Simulation summary

* Rb2TaMnF6 (#225): PBEsol+U density of states within about 0.2 eV of the Fermi energy 0.544 states/eV per atom, spin polarisation in the vicinity of the Fermi level -94.98 %, largest single-site spin moment (m_max) 4.598 μ_B
* Ni5Pb (#65): PBEsol density of states within about 0.2 eV of the Fermi energy 1.502 states/eV per atom, spin polarisation in the vicinity of the Fermi level -20.17 %, Voigt–Reuss–Hill shear modulus 60.10 GPa, Young's modulus E in the Hill approximation 162.5 GPa, largest single-site spin moment (m_max) 0.121 μ_B, ν (Hill average) 0.352
* Nb (#227): OFR2 density of states within about 0.2 eV of the Fermi energy 1.007 states/eV per atom, structural energy difference ΔE relative to the bcc phase 159.9 meV atom⁻¹
* PdBaAs (P-6m2), on the lattice of LiBaAs: PBEsol density of states within about 0.2 eV of the Fermi energy 0.790 states/eV per atom, avg. Fermi velocity vF 3.474 10⁵ m/s, Voigt–Reuss–Hill shear modulus 23.86 GPa, Young's modulus E in the Hill approximation 62.32 GPa, C11 94.55 GPa, C12 45.74 GPa
* NbRh5 (Cmmm), -2.4% biaxial strain in the (001) plane: MS1 density of states within about 0.2 eV of the Fermi energy 0.672 states/eV per atom
* Zn2Al (Fm-3m): r2SCAN density of states within about 0.2 eV of the Fermi energy 0.312 states/eV per atom, avg. Fermi velocity vF 12.82 10⁵ m/s, Drude ħω_p (rms average over x, y and z) 8.899 eV, directionally averaged resistivity–mean free path product 8.244 10⁻¹⁶ Ω m²
* Y2FeZnC (#123): HSE06 density of states within about 0.2 eV of the Fermi energy 0.314 states/eV per atom, Voigt–Reuss–Hill shear modulus 70.43 GPa, Young's modulus E in the Hill approximation 175.3 GPa, C11 247.1 GPa, C12 22.84 GPa, C13 36.48 GPa
* 3R-NbSe2 (R3m), -1% biaxial strain in the (0001) plane: BEEF-vdW density of states within about 0.2 eV of the Fermi energy 0.938 states/eV per atom, avg. Fermi velocity vF 2.237 10⁵ m/s, strain energy Es 2.765 meV atom⁻¹, ⟨σ∥⟩ (tension positive) -1.765 GPa
* Mg5Y (#65), shear strain of +1.2% between the [001] and [100] directions: PBEsol density of states within about 0.2 eV of the Fermi energy 0.603 states/eV per atom, strain energy Es 0.344 meV atom⁻¹, τ 0.393 GPa
* CeSH (#194): WC density of states within about 0.2 eV of the Fermi energy 1.970 states/eV per atom, spin polarisation in the vicinity of the Fermi level 88.32 %, largest single-site spin moment (m_max) 0.844 μ_B
* HfZrSe2Te2 (C2/m), -2.4% biaxial strain in the (100) plane: rev-vdW-DF2 density of states within about 0.2 eV of the Fermi energy 0.189 states/eV per atom
* TiPtHg (#129), shear strain of +3.6% between the [100] and [001] directions: optB86b-vdW density of states within about 0.2 eV of the Fermi energy 0.898 states/eV per atom
* NiGe (#129), (110)-plane biaxial strain: -4.5%, cell clamped out of plane: HISS density of states within about 0.2 eV of the Fermi energy 0.199 states/eV per atom, avg. Fermi velocity vF 8.784 10⁵ m/s, strain energy Es 84.94 meV atom⁻¹, ⟨σ∥⟩ (tension positive) -27.60 GPa
* In2Bi2S5 (#164): r2SCAN+D4 density of states within about 0.2 eV of the Fermi energy 0.204 states/eV per atom
* B2 RhGa: WC density of states within about 0.2 eV of the Fermi energy 0.433 states/eV per atom, avg. Fermi velocity vF 4.648 10⁵ m/s
* TaCu5Al4 (#123), same cell size and shape as TaRu5Al4: HSEsol density of states within about 0.2 eV of the Fermi energy 0.207 states/eV per atom